Simulation summary

* Y6FeTe2 (P-62m), Cl substituting for Te, 1 in 6: SCAN+rVV10 density of states within about 0.4 eV of the Fermi level 0.890 states/eV per atom, spin polarisation near the Fermi level 5.84 %, net spin moment of the cell 4.612 μB, largest spin moment on one atom 2.519 μB
* ScTiNi4Ga2 (P-6m2), neutral Ni vacancy (next to 3 Ga, 4 Ni, 3 Sc and 1 Ti), 32-atom cell: WC density of states within about 0.4 eV of the Fermi level 0.713 states/eV per atom
* Sc5Pd4Al, (101) film, about 10 Å thick ({510} on the underlying cubic axes), with Rh for the outermost Pd: HSE06 density of states within about 0.2 eV of the Fermi level 0.541 states/eV per atom
* F7Ga2Rb (Cmmm): r²SCAN volume 12.6 Å³/atom